We ran r²SCAN+U shifted to the HSE06 gap on MoO9Sn2Sr3 (C2/m) and found that its RI (long-wavelength limit) is 2.03, its ε∞ is 4.12, its 589 nm refractive index is 2.09, its long-wavelength refractive-index anisotropy is 0.054, its optical birefringence at 589 nm is 0.068 and its photon energy hν at the 1 per micron onset of direct absorption is 3.42 eV.
We ran r²SCAN shifted to the HSE06 gap on IrMgO6Rh2 (R3) and found that its RI (long-wavelength limit) is 3.11, its ε∞ is 9.65, its 589 nm refractive index is 2.83, its long-wavelength refractive-index anisotropy is 0.295, its optical birefringence at 589 nm is 0.548 and its photon energy hν at the 1 per micron onset of direct absorption is 1.81 eV.
When Y3Ga5SnO14 (P321) is calculated with r²SCAN shifted to the HSE06 gap, the RI (long-wavelength limit) is 1.87, the ε∞ is 3.49, the 589 nm refractive index is 1.90, the long-wavelength refractive-index anisotropy is 0.039, the optical birefringence at 589 nm is 0.040 and the νd is 45.
We ran r²SCAN shifted to the HSE06 gap with spin–orbit coupling on Au3FrRb2 (P4/mmm) and found that its RI (long-wavelength limit) is 2.55, its ε∞ is 6.48, its 589 nm refractive index is 3.18, its long-wavelength refractive-index anisotropy is 0.055, its optical birefringence at 589 nm is 0.023 and its photon energy hν at the 1 per micron onset of direct absorption is 1.66 eV.
We ran r²SCAN shifted to the HSE06 gap on Cs2CuF6Na (Fm-3m) and found that its RI (long-wavelength limit) is 1.58, its ε∞ is 2.50, its 589 nm refractive index is 1.61, its νd is 32, its photon energy hν at the 1 per micron onset of direct absorption is 4.18 eV and its theoretical absorption onset energy minus bandgap is 0.12 eV.
We ran r²SCAN+rVV10 shifted to the HSE06 gap on Br2Cl4Cs2Pt (I4/mmm) and found that its RI (long-wavelength limit) is 1.96, its ε∞ is 3.86, its 589 nm refractive index is 2.06, its long-wavelength refractive-index anisotropy is 0.115, its optical birefringence at 589 nm is 0.164 and its photon energy hν at the 1 per micron onset of direct absorption is 3.32 eV.
When CaP2Sr2 (Ibam) is calculated with r²SCAN+rVV10 shifted to the HSE06 gap, the RI (long-wavelength limit) is 2.57, the ε∞ is 6.63, the 589 nm refractive index is 3.08, the long-wavelength refractive-index anisotropy is 0.119, the optical birefringence at 589 nm is 0.108 and the photon energy hν at the 1 per micron onset of direct absorption is 2.01 eV.
We ran r²SCAN+rVV10 shifted to the HSE06 gap on GdPoAt (Pmmn) and found that its RI (long-wavelength limit) is 2.71, its ε∞ is 7.34, its 589 nm refractive index is 3.34, its long-wavelength refractive-index anisotropy is 0.263, its optical birefringence at 589 nm is 0.758 and its photon energy hν at the 1 per micron onset of direct absorption is 2.07 eV.
When BrCl5Fr2Sn (I4mm) is calculated with r²SCAN+rVV10 shifted to the HSE06 gap, the RI (long-wavelength limit) is 1.78, the ε∞ is 3.17, the 589 nm refractive index is 1.81, the long-wavelength refractive-index anisotropy is 0.020, the optical birefringence at 589 nm is 0.025 and the νd is 32.
We ran r²SCAN+rVV10 shifted to the HSE06 gap on S4TiTl4 (P21/c) and found that its RI (long-wavelength limit) is 2.72, its ε∞ is 7.40, its 589 nm refractive index is 3.00, its long-wavelength refractive-index anisotropy is 0.109, its optical birefringence at 589 nm is 0.146 and its νd is 7.3.
When CeS2Cl5 (P1) is calculated with r²SCAN+rVV10 shifted to the HSE06 gap, the RI (long-wavelength limit) is 1.84, the ε∞ is 3.37, the 589 nm refractive index is 1.87, the long-wavelength refractive-index anisotropy is 0.246, the optical birefringence at 589 nm is 0.278 and the νd is 30.
We ran r²SCAN+rVV10 shifted to the HSE06 gap on Rb2RuBr4Cl2 (C2/m) and found that its RI (long-wavelength limit) is 2.07, its ε∞ is 4.28, its 589 nm refractive index is 2.26, its long-wavelength refractive-index anisotropy is 0.048, its optical birefringence at 589 nm is 0.214 and its photon energy hν at the 1 per micron onset of direct absorption is 2.28 eV.